DFT results

Formula & System & Functional & Remark & Result \\
\hline
V_O + 2H defect close to the a-HfO$_2$/1L-WS$_2$ interface & 1.1 Å deep in a-HfO$_2$, measured from interface 1 & HISS & one site in one model; the defect moves or rebonds away from this site; a lower structure may be missing; not checked against measurements & binding energy (positive if bound) relative to 2 free H atoms (charge +2 before and after) 4.49 eV; binding energy (positive if bound) relative to 2 free H atoms (Fermi level at the CBM of monolayer WS2) 4.49 eV \\
amorphous InGaZnO$_4$ surface carrying 6.9 × 10¹⁴ OH/cm² & band of the rock of CH2 bonded to C and N (mixed with the rock of CH3 bonded to C; the higher in wavenumber of 2 such; one mode per cell) at the reacting site before the step O-SiH2(NEt2)* + H2O → O-SiH2(OH)* + HNEt2 (earlier: SiH2(NEt2)2 binds at O-H and loses NEt2 as HNEt2), simulation cell of 1.2 nm² & PBEsol & not checked against measurements; one small patch, and a learned potential made the glass & infrared intensity (per cell, field normal to the surface) 1.9 km/mol \\
4H-SiC & $\mathrm{Sc_{Si}}$–$\mathrm{F_{i}}$ pair, 4H polytype, charge +1, spin 1/2, on the quasi-cubic site of Si, about Cs symmetry, nucleus: Si with 4 C at 1.87 to 1.89 Å, 1.87 Å from the atom with the most spin, mean of 2 alike & HSE06 & the isotropic part lacks core polarization & isotropic ²⁹Si hyperfine coupling a 26.6 MHz; axial ²⁹Si hyperfine coupling b (A∥ = a + 2b) -0.44 MHz \\
bare RuAl(110) surface & ordered monolayer of the thiol C12H26S (R-SH → RS* + ½ H2, R = dodecyl), 5.32 molecules/nm², 2 per cell & optB88-vdW on rev-vdW-DF2 geometries & not checked against measurements; r2SCAN+rVV10's magnetism here may be an artefact; noisy by about 0.05 eV & work function of the uncoated surface 4.91 eV \\